{"compound": "Ti₈Co₂PdSb₄ (titanium cobalt palladium antimonide)", "space_group": "C2", "system": "titanium-site hafnium, 1 of 16 replaced", "method": "vdW-DF3-opt2", "electronic DOS in a window of about ±0.4 eV centered on the Fermi energy [states/eV per atom]": 0.957}